First-principles data

[r²SCAN] CoNiSn in P6_3/mmc, no. 194: volumetric mass density = 9.47 g/cc, cohesive energy (E_coh) = 4.20 eV/atom, density of states at the Fermi level = 0.295 per eV per atom
[r²SCAN] AsMn in P6_3/mmc, no. 194: volumetric mass density = 5.03 g/cc, E_hull (compound itself excluded from the hull) = 136 meV atom⁻¹, cohesive energy (E_coh) = 3.36 eV/atom, density of states at the Fermi level = 0.25 per eV per atom; vs experimental value: AsMn (phase not stated): density = 6.18 g/cm³ (hexagonal)
[r²SCAN] MnRu3Si4 in P2_1, no. 4: volumetric mass density = 7.59 g/cc, E_hull (compound itself excluded from the hull) = 23 meV atom⁻¹, cohesive energy (E_coh) = 5.67 eV/atom, density of states at the Fermi level = 0.19 per eV per atom
[r²SCAN] CuGaSi2 in Cmmm, no. 65: volumetric mass density = 4.56 g/cc, E_hull (compound itself excluded from the hull) = 52 meV atom⁻¹, cohesive energy (E_coh) = 4.02 eV/atom, density of states at the Fermi level = 0.15 per eV per atom
[r²SCAN+rVV10] Ag4PtSe3 in I4/m: volumetric mass density = 8.98 g/cc, E_hull (compound itself excluded from the hull) = 207 meV atom⁻¹, cohesive energy (E_coh) = 3.37 eV/atom, density of states at the Fermi level = 0.40 per eV per atom
[r²SCAN] Zr2Sb2O7 in P42/ncm: volumetric mass density = 6.40 g/cc, E_hull (compound itself excluded from the hull) = 98 meV atom⁻¹, cohesive energy (E_coh) = 5.89 eV/atom
[r²SCAN] Fe7Mo2Ta4 in R-3m, no. 166: volumetric mass density = 11.96 g/cc, E_hull (compound itself excluded from the hull) = 37 meV atom⁻¹, cohesive energy (E_coh) = 5.89 eV/atom, density of states at the Fermi level = 0.76 per eV per atom
[r²SCAN+rVV10] Cu2Ge2Te3 in Imm2, no. 44: volumetric mass density = 6.01 g/cc, E_hull (compound itself excluded from the hull) = 36 meV atom⁻¹, cohesive energy (E_coh) = 3.47 eV/atom, density of states at the Fermi level = 0.14 per eV per atom
[r²SCAN+rVV10] MoP5Pt3 in P3m1, no. 156: volumetric mass density = 9.26 g/cc, E_hull (compound itself excluded from the hull) = 346 meV atom⁻¹, cohesive energy (E_coh) = 5.07 eV/atom, density of states at the Fermi level = 0.30 per eV per atom
[r²SCAN+rVV10] CuTaF8 in P21/c: volumetric mass density = 5.09 g/cc, E_hull (compound itself excluded from the hull) = 15 meV atom⁻¹, cohesive energy (E_coh) = 4.71 eV/atom
[r²SCAN] NNbZn in Pnma, no. 62: volumetric mass density = 7.15 g/cc, E_hull (compound itself excluded from the hull) = 429 meV atom⁻¹, cohesive energy (E_coh) = 4.69 eV/atom, density of states at the Fermi level = 0.19 per eV per atom
[r²SCAN] MgO5Ta2 in Cmc2_1, no. 36: volumetric mass density = 8.33 g/cc, E_hull (compound itself excluded from the hull) = 46 meV atom⁻¹, cohesive energy (E_coh) = 6.91 eV/atom
[r²SCAN+U+rVV10] KV3Si6O17 in Cm: volumetric mass density = 3.00 g/cc, E_hull (compound itself excluded from the hull) = 18 meV atom⁻¹
[r²SCAN] B9W9Zr5 in Cmcm, no. 63, spin-unpolarized: volumetric mass density = 12.54 g/cc, cohesive energy (E_coh) = 7.35 eV/atom, density of states at the Fermi level = 0.218 per eV per atom
[r²SCAN] Al2O5Si in Pbam, no. 55: volumetric mass density = 3.62 g/cc, E_hull (compound itself excluded from the hull) = 155 meV atom⁻¹, cohesive energy (E_coh) = 6.31 eV/atom; vs experimental value: Al2O5Si (β): density = 3.25 g/cm³
[r²SCAN+rVV10] NaReSiO6 in P2/c: volumetric mass density = 4.65 g/cc, E_hull (compound itself excluded from the hull) = 45 meV atom⁻¹, cohesive energy (E_coh) = 5.75 eV/atom